Calculated properties

- slab of Ge(111) whose top-layer atoms are each capped with one H, etch step (*Ge)SiI3 + HF(g) → *GeH + SiI3F(g) (HF breaking the last Si-Ge back bond), computational cell spanning 1.25 nm² in the surface plane: r²SCAN+rVV10 new Ge-H bond length in the product 1.54 angstrom